Q: What does r2SCAN+rVV10//rev-vdW-DF2 give for NH3 adsorbed on the (0001) surface of Ru precovered with 3.1 Me-amd per nm² (1.59 nm² cell, Me-amd: N,N'-dimethylacetamidinate) (remark: the same calculation in rev-vdW-DF2 missed its lab check on clean surfaces)?
A: The adsorption energy (negative if bound) is -0.71 eV.

Q: What does ωB97M-V//r2SCAN+rVV10 give for the HI/monoclinic HfO2(-111) adsorption system, bare surface (coverage 0.76 per nm², intact) (remark: not checked against measurements; at best metastable, as a reacted form is lower in r2SCAN+rVV10)?
A: The adsorption energy (negative if bound) is -0.58 eV.

Q: What does vdW-DF2 give for CO adsorbed on the clean TaC(100) surface (coverage 0.78 per nm², intact) (remark: the same calculation in r2SCAN+rVV10 missed its lab check)?
A: The adsorption energy (negative if bound) is -0.93 eV.

Q: What does RPBE//rev-vdW-DF2 give for MeCp-precovered Ir(111) (1.9 ligands/nm²) with adsorbed (CH3)2NNH2 (1.61 nm² cell) (remark: the same calculation in rev-vdW-DF2 missed its lab check on clean surfaces)?
A: The adsorption energy (negative if bound) is 0.01 eV.

Q: What does RPBE//rev-vdW-DF2 give for SiH2Cl2 adsorbed on Si-terminated CoSi2(111) precovered with 2.7 Me-amd per nm² (1.49 nm² cell, Me-amd: N,N'-dimethylacetamidinate) (remark: the same calculation in rev-vdW-DF2 missed its lab check on clean surfaces; the layer has a lower arrangement that the search missed)?
A: The adsorption energy (negative if bound) is 0.37 eV.

Q: What does r2SCAN+rVV10//rev-vdW-DF2 give for Al(CH3)2Cl adsorbed on Al-terminated RuAl(100) precovered with 5.6 Cl per nm² (1.07 nm² cell) (remark: the same calculation in rev-vdW-DF2 missed its lab check on clean surfaces; the search may have missed a lower arrangement of the layer)?
A: The adsorption energy (negative if bound) is -2.08 eV and the change in adsorption energy from the clean surface (positive if weaker) is -0.13 eV.

Task: estimate the RPBE//rev-vdW-DF2 result for Al(C2H5)3 adsorbed on Al-terminated Al3Ti(110) precovered with 17.9 Ti per nm² (1.4 nm² cell) (remark: the same calculation in rev-vdW-DF2 missed its lab check on clean surfaces; the program warned about an electronic state; an adsorbed state may be short-lived; it may split as it lands).
Answer: adsorption energy (negative if bound) -1.79 eV

Task: estimate the RPBE-D3//r2SCAN+rVV10 result for atomic N adsorbed on α-cristobalite SiO2(101) with 4.9 NH2 per nm² (coverage 0.61 per nm²) (remark: not checked against measurements; the surface is metastable, as it has a lower form; at best metastable, as a reacted form is lower in r2SCAN+rVV10).
Answer: adsorption energy (negative if bound) -0.50 eV and adsorption energy (against half a free N2 molecule) 4.56 eV